DFT results

When Hf13S24(001) surface in No. 2 (outermost layer S (out of 4 S), subsurface a half layer of Hf, 3 S (out of 4 S), 2 Hf, 4 S, 2 Hf, 4 S and 3 Hf) is calculated with r²SCAN, the work function φ is 4.71 eV.